Simulation summary

Calculations on BaPd2As2 (space group P4/mmm) with vdW-DF2 yield a density of electronic states g(E) within roughly 0.2 eV on either side of the Fermi level of 0.400 states/eV per atom.
Calculations on YInGa2N4 (space group I-4) ((001) biaxial strain, ε = -3.6%) with PBEsol yield an atomic volume of 13 Å³/atom.
Calculations on Y2CrN (space group R-3m) ((0001) biaxial strain, ε = +1.5%) with SevenNet-l3i5 (machine-learned potential) yield an atomic volume of 21 Å³/atom.
Calculations on 4H-germanium (space group P63/mmc) (-2.4% [11-20] uniaxial strain, lateral dimensions fixed) with r2SCAN yield a theoretical smallest valence-to-conduction band gap at the same k-point of 0.320 eV.
With mBEEF, we obtain for Cs2RbAsF6 (space group Fm-3m) (+0.8% uniaxial strain along [110]) a theoretical band gap of 5.0 eV.
Calculations on SrPtCuZn (space group R3m) (uniaxial strain ∥ [1-100]: +1.6%) with r2SCAN (remark: without LO-TO splitting) yield a top zone-centre optical mode of 222 1/cm.
Calculations on ordered AlP0.75As0.25 (space group P-4m2) (uniaxial strain ∥ [100]: -0.8%) with revTPSS yield a theoretical smallest valence-to-conduction band gap at the same k-point of 1.458 eV.
Calculations on LuZnPO (space group R-3m) with PBEsol (remark: doubtful) yield an average electronic part of the relative permittivity of 8.851, a direction-averaged lattice contribution to the thermal conductivity at 300 K of 6.049 W/m-K, a basal-plane (⊥ c) lattice thermal conductivity at T = 300 K of 6.989 W/m-K, a lattice thermal conductivity parallel to c (300 K) of 4.169 W/m-K, an isotopically pure lattice thermal conductivity κ_pure at 300 K, averaged over x, y and z of 6.159 W/m-K and a zero-frequency electronic refractive index (directional average) of 2.975.
Calculations on AlPO3Se (space group P1) with PBEsol yield an atomic volume of 18 Å³/atom.
With HSE06+D3(BJ), we obtain for TiMo3S4Te4 (space group P3m1) a density of electronic states g(E) within roughly 0.4 eV on either side of the Fermi level of 0.186 states/eV per atom, a G_VRH of 37.77 GPa, an isotropic Young's modulus in the Voigt–Reuss–Hill (VRH) scheme of 94.21 GPa, a C11 of 164.4 GPa, a C12 of 58.37 GPa and a C13 of 19.42 GPa.
With HSE06, we obtain for KHfO3 (space group C2/m) an E_f of -2.6 eV atom⁻¹.
Calculations on MnVFe10 (space group C2/m) with PBEsol (remark: doubtful) yield a ΔE_mix vs. Cmmm MnFe5 and Cmmm VFe5 of -5.351 meV per atom, a polycrystalline Poisson's ratio ν (Hill average) of 0.293, a polycrystalline longitudinal sound velocity of 6.469 km s⁻¹, a polycrystalline transverse sound velocity of 3.497 km s⁻¹ and an elastic-constant Debye temperature TD of 523.4 K.
Calculations on Pd2AgSn (space group P4/mmm) with PBEsol+DMFT yield a largest long-lived d-shell local moment in the paramagnetic state of 0.000 μB, a largest instantaneous d-shell moment m_inst of 0.644 μB and a quasiparticle mass enhancement factor m*/mb of 1.015.
With HSE06, we obtain for LuMgNO (space group P4/mmm) an E_f of -2.2 eV atom⁻¹.
With optB88-vdW, we obtain for CsSrSb (space group P4/nmm) (remark: doubtful) a directional harmonic mean hole mass ⟨1/mh*⟩⁻¹ of 0.974 mₑ.
Calculations on KNa2BiBr6 (space group R3) (+1.6% biaxial strain in the (0001) plane) with HSE06 yield a theoretical smallest valence-to-conduction band gap at the same k-point of 4.523 eV, a strain-induced change in total energy of 1.288 meV per atom and a mean biaxial stress (tension positive) of 0.367 GPa.
With MACE-MPA-0 (machine-learned potential), we obtain for AgSeO3 (space group P21/m) (remark: without LO-TO splitting) a top zone-centre optical mode of 776 1/cm.
Calculations on TiNbZn2 (space group P4/mmm) with r2SCAN yield an atomic volume of 15 Å³/atom.
With r2SCAN, we obtain for MoRu3Co2 (space group P-6m2) (remark: without LO-TO splitting) a top zone-centre optical mode of 258 1/cm.
With HISS+SOC, we obtain for MgIr3 (space group Imm2) (at 12 GPa) an atomic volume of 14 Å³/atom.
With r2SCAN, we obtain for BeAl2Se4 (space group I-4) a maximum zone-centre phonon frequency ω_max of the modelled cell of 495.4 1/cm.
Calculations on Ga2AsPSe6Te2 (space group P1) with PET-MAD-S 1.6 (machine-learned potential) (remark: doubtful: it relaxed to a cell whose proportions differ from the given one's by over 8%) yield an E_f of -0.3 eV atom⁻¹.
With WC, we obtain for iron monoboride (space group Cmcm) ((001) in-plane biaxial strain of +2.4%, no out-of-plane cell relaxation) a magnetization M of 0.8 Bohr magnetons per atom. In experiments on unstrained FeB (Pnma), the saturation moment per atom is 0.56 μB (extrapolated to 0 K).
With MACE-MPA-0 (machine-learned potential), we obtain for PtCd2In (space group P4/mmm) a C44 of 8.31 GPa, a polycrystalline Poisson's ratio ν (Hill average) of 0.434, a polycrystalline longitudinal sound velocity of 3.026 km s⁻¹, a polycrystalline transverse sound velocity of 1.036 km s⁻¹ and an elastic-constant Debye temperature TD of 129.8 K.
With LDA, we obtain for CaSnS2 (space group P4/mmm) ((001) biaxial strain, ε = +3%) an atomic volume of 24 Å³/atom.
Calculations on γ-TiAl (space group P4/mmm) with HSE06 (remark: without LO-TO splitting) yield a top zone-centre optical mode of 298 1/cm.
Calculations on sulphur dioxide (space group Ima2) with LDA (remark: doubtful: it includes the strain energy of another functional's geometry) yield an E_f of -1.2 eV atom⁻¹.
With PBEsol, we obtain for SrAgGe3 (space group Fmm2) an atomic volume of 21 Å³/atom.
With LDA, we obtain for ZnRuAs (space group P-62m) a density of electronic states g(E) within roughly 0.2 eV on either side of the Fermi level of 0.455 states/eV per atom.
With MACE-MPA-0 (machine-learned potential), we obtain for InGa3Al4Sb8 (space group R3m) a G_VRH of 23.85 GPa, an isotropic Young's modulus in the Voigt–Reuss–Hill (VRH) scheme of 61.61 GPa, a C11 of 86.62 GPa, a C12 of 32.86 GPa, a C13 of 27.62 GPa and a C33 of 94.02 GPa.
With r2SCAN, we obtain for MgCu2SnSSe3 (space group Cm) a directional harmonic mean hole mass ⟨1/mh*⟩⁻¹ of 0.258 mₑ.
Calculations on Y3IrNi2 (space group P4/mmm) with optB86b-vdW yield a theoretical band gap of 0.0 eV.